Simulation summary

(110)-oriented Ca5Sb2As2 surface (space group Cmce), half a plane of Ca termination above Ca and Sb, from the bulk band edges / r²SCAN+rVV10 / VBM depth below vacuum 3.5 eV
(10-11)-oriented 1:2 ordered perovskite Ba3CoNb2O9 surface, half a plane of CoO2 termination above BaO, from the bulk band edges / r²SCAN+U / VBM depth below vacuum 5.2 eV
C14H20CuN4O12Zn (space group P-1), (100) surface, ending in O over H and HO, from the bulk band edges / HSE06 / VBM depth below vacuum 6.3 eV
(114)-oriented α-HgI2 surface, half a plane of I termination above half a plane of Hg, half a plane of I and I, from the bulk band edges / r²SCAN+rVV10 / VBM depth below vacuum 6.4 eV
(0001)-oriented InGeSe surface (space group R-3m), Se termination above In, from the bulk band edges / HSE06 / VBM depth below vacuum 5.4 eV
(100)-oriented spinel Mg2SiO4 surface, half a plane of Mg2O4 termination above Si, Mg2O4 and Si, from the bulk band edges / r²SCAN / VBM depth below vacuum 9.6 eV
(110)-oriented wurtz-stannite AgCd2GaSe4 surface, Ag termination above Se, from the bulk band edges / r²SCAN+rVV10 / VBM depth below vacuum 5.8 eV
Ba3(CO3)Cl4 (space group Pnma), (010) surface, ending in Cl over Ba and O, from the bulk band edges / r²SCAN / VBM depth below vacuum 5.7 eV
La3YO6 (space group R-3), (14-50) surface, ending in O over LaO, from the bulk band edges / HSE06 / VBM depth below vacuum 5.2 eV
Ca2MgAl2Si3O12 (space group P-1), (100) surface, ending in 2 O over MgAlO2, from the bulk band edges / HSE06 / VBM depth below vacuum 8.6 eV
(001)-oriented MgZrNi2Bi2 surface (space group I-42d), MgZrBi2 termination above 2 Ni, from the bulk band edges / HSE06 / VBM depth below vacuum 3.7 eV
Cu2SiSe3 (space group Cc), (001) surface, ending in half a plane of Se over 2 Cu, from the bulk band edges / HSE06 / VBM depth below vacuum 6.2 eV
(101)-oriented BaCrF4 surface (space group I4/mcm), half a plane of Cr termination above F, from the bulk band edges / HSE06 / VBM depth below vacuum 5.5 eV
(112)-oriented AlVO4 surface (space group I-4), half a plane of O termination above AlV, from the bulk band edges / r²SCAN / VBM depth below vacuum 8.9 eV
(110)-oriented PrSiP3 surface (space group Pna21), Pr termination above P, Pr, SiP, SiP2, P, Si, 4 P, P and PrP2, from the bulk band edges / r²SCAN (remark: 4f levels left out) / VBM depth below vacuum 4.4 eV
(210)-oriented Mg3HgSe4 surface (space group P-43m), Hg (out of MgHg) termination above Se, half a plane of Mg and Se, from the bulk band edges / HSE06 / VBM depth below vacuum 6.4 eV
(111)-oriented CrMoO4 surface (space group Cmm2), half a plane of Cr termination above O and MoO, from the bulk band edges / HSE06 / VBM depth below vacuum 6.9 eV
(010)-oriented La5O2NS4 surface (space group C2/m), La5O2NS4 termination above La5O2NS4, from the bulk band edges / HSE06 / VBM depth below vacuum 4.4 eV
MgSe2 (space group Pnnm), (001) surface, ending in half a plane of MgSe2 over MgSe2, from the bulk band edges / r²SCAN / VBM depth below vacuum 5.5 eV
(001)-oriented orthorhombic BiCrO3 surface, 2 O termination above O, from the bulk band edges / HSE06 / VBM depth below vacuum 5.1 eV
Sr2YNbO6 (space group P21/c), (001) surface, ending in 2 O over YNb, from the bulk band edges / HSE06 / VBM depth below vacuum 6.6 eV
SrSn2O3 (space group Pcca), (010) surface, ending in 2 Sn over 3 O, from the bulk band edges / HSE06 / VBM depth below vacuum 5.8 eV
(001)-oriented double perovskite Sr2InIrO6 surface, Sr2O2 termination above 2 O, from the bulk band edges / HSE06 / VBM depth below vacuum 3.8 eV
ZnIn2SnAs4 (space group I-42m), (110) surface, ending in As over 2 In, from the bulk band edges / HSE06 / VBM depth below vacuum 5.1 eV